Calculations on a Zr atom (bonded to 2 F at 2.04 to 2.15 Å and 5 O at 2.04 to 2.16 Å; bonded to the added F; 1.6 Å into the orthorhombic Hf0.5Zr0.5O2 from the interface) at an O vacancy with added 2 F (charge 0; 0.7 Å into the orthorhombic Hf0.5Zr0.5O2 from the interface) in a stack of orthorhombic Hf0.5Zr0.5O2(100) film on an amorphous SiO2 substrate with r2SCAN ΔSCF on HSE06 geometries (remark: atoms' shifts narrowly missed their lab check; one small model of the interface; the alloy is an ordered stand-in) yield a ΔEB(Zr 3d) relative to the mean defect-free o-Hf0.5Zr0.5O2 line of 0.26 eV.